First-principles data

| Crystal | Symmetry | Functional | Remark | RI | Birefringence | experiment |
|---|---|---|---|---|---|---|
| Nd2Ti2O7 | P21 | r2SCANh | of the electrons alone, at long wavelengths | 2.19 | 0.0916 | - |
| livingstonite (HgSb$_4$S$_8$) | - | r2SCAN+D3 | of the electrons alone, at long wavelengths | 3.19 | 0.642 | - |
| B1 magnesium sulphide | - | r2SCAN+D3 | of the electrons alone, at long wavelengths | 2.22 | 0.000 | refractive index = 2.271 (at 589 nm, 298 K) |
| B2 cesium chloride | - | r2SCANh | of the electrons alone, at long wavelengths | 1.63 | 0.000 | refractive index = 1.606 (cubic, single crystal, at 10000 nm, 298 K) |